First-principles data

At the HSE06 hybrid DFT level, intermetallic Ti2Ru3RhAl2 (P4/mmm) shows a formation energy of -1.11 eV per atom.
According to r2SCAN meta-GGA, intermetallic Ta2Ag3Pd (Pm) has a transverse elastic wave velocity in the polycrystal of 2.109 km/s and a Θ_D (elastic) of 276.1 K.
According to HSE06 hybrid DFT, HfTe2 (P63mc) (-1% biaxial strain in the (0001) plane) has a calculated bandgap energy of 0.00 eV.
According to MS2, MgAu2GeO4 (I-4) (in the MgAg2GeO4 lattice) has a mean density of states in a window of roughly ±0.2 eV centred on E_F of 0.404 states/eV per atom.
According to rVV10, ordered In0.5Al0.5P (I-42d) (-3% (001) biaxial strain) has a lowest optical-branch frequency at the BZ center (negative for an imaginary mode) of 77.84 cm-1.
According to DFT-LDA, TiIrBi (F-43m) has a lowest optical-branch frequency at the BZ center (negative for an imaginary mode) of 168.9 cm-1.
At the DFT (PBEsol) level, the barium lanthanum ruthenium oxide Ba2LaRuO6 (R-3) (+1.5% (0001) biaxial strain) (remark: not the ground state; without LO-TO splitting) shows a highest phonon wavenumber at q = 0 (without LO–TO splitting) of 711 cm-1.
At the TASK level, NaFeO6Br (P312) (in the NaFeO6I lattice) shows a magnetic moment of 0.40 μB per atom.
According to r2SCAN meta-GGA, CaSO2 (Aea2) has an ε_∞ (isotropic average) of 3.949 and a long-wavelength index of refraction (isotropic average) of 1.987.
At the DFT (PBEsol) level, the strontium magnesium selenide Sr2MgSe3 (Immm) (in the Ca2MgSe3 lattice) shows an optical absorption threshold at 10 per micron of 2.810 eV, a reflectance at 589 nm of 23.56 %, a real refractive index (589 nm) of 2.886, a 589 nm extinction coefficient of 0.000, a real refractive index (193 nm) of 2.443 and a 193 nm extinction coefficient of 1.984.
According to HSE06 hybrid DFT, the calcium titanium platinum germanide CaTiPt2Ge (I-4m2) has a B_0 of 125 GPa.
At the MACE-MPA-0 (machine-learned potential) level, the scandium hafnium nitride Sc3HfN4 (Cmmm) (remark: without LO-TO splitting) shows a highest phonon wavenumber at q = 0 (without LO–TO splitting) of 610 cm-1.
At the SCAN+rVV10 level, AlB2-type ZrB2 (P6/mmm) (uniaxial [1-100] strain of -2.4%, laterally clamped) shows a mean density of states in a window of roughly ±0.2 eV centred on E_F of 0.093 states/eV per atom, a strain energy of 11.29 meV atom⁻¹ and a σ_uniaxial (tensile > 0) of -15.23 GPa.
At the DFT (PBEsol) level, TiIn3N4 (Pm) shows a lowest optical-branch frequency at the BZ center (negative for an imaginary mode) of 77.77 cm-1.
According to HSE06 hybrid DFT, intermetallic SrAuZnGa (R3m) has a formation energy of -0.46 eV per atom.
At the PET-OMAD-S (machine-learned potential) level, HfMoB2 (Amm2) (remark: without LO-TO splitting) shows a highest phonon wavenumber at q = 0 (without LO–TO splitting) of 622 cm-1.